When a slab cut parallel to the (100) plane of barium silver gallium germanide (BaAg2GaGe) (thickness ≈ 9 Å, indices referred to the ordered cell) is calculated with AM05, the average DOS within approximately ±0.2 eV of the Fermi level is 0.591 states/eV per atom.
We ran r²SCAN on yttrium ruthenium germanide (YRu2Ge2) (space group No. 139) and found that its average DOS within approximately ±0.2 eV of the Fermi level is 0.476 states/eV per atom.
We ran HSE12s on the (11-20) face of nickel boride (NiB4) (space group No. 166) (d_slab = 8.7 Å) and found that its average DOS within approximately ±0.2 eV of the Fermi level is 0.143 states/eV per atom.
When the (10-10) face of rhodium nickel telluride (RhNi2Te6) (space group No. 162) (d_slab = 17.5 Å) is calculated with r²SCAN, the average DOS within approximately ±0.2 eV of the Fermi level is 0.498 states/eV per atom.